## ordered Cd0.5Zn0.5GeO3 in R3
r²SCAN results
electron effective mass: 0.24 m_e